Calculated properties

Within r2SCAN meta-GGA, Zn<sub>6</sub>Au<sub>3</sub>Sr<sub>2</sub> in P-62m is found to have an E<sub>f</sub> of -0.42 eV/atom.
CsLiBaI4 in P21/m was studied in r²SCAN+rVV10, where its E<sub>f</sub> equals -1.79 eV/atom.
TiZrI<sub>6</sub> in C2/m was studied in r²SCAN+U+rVV10, where its E<sub>f</sub> equals -1.06 eV/atom.
Within r2SCAN meta-GGA, PuMn<sub>4</sub>S<sub>8</sub> in R-3m is found to have an E<sub>f</sub> of -1.08 eV/atom.
Pt<sub>9</sub>Pd<sub>2</sub>Ni in P4/mmm was studied in r2SCAN meta-GGA, where its E<sub>f</sub> equals -0.05 eV/atom.
Within r²SCAN+rVV10, C<sub>13</sub>H<sub>8</sub>ClNO<sub>4</sub> in Cc is found to have an E<sub>f</sub> of -0.15 eV/atom.
Within r²SCAN+rVV10, USrLi<sub>2</sub>Te<sub>4</sub> in P2/m is found to have an E<sub>f</sub> of -1.27 eV/atom.
Within r2SCAN meta-GGA, SrB5O7F3 in Cmc21 is found to have an E<sub>f</sub> of -2.95 eV/atom.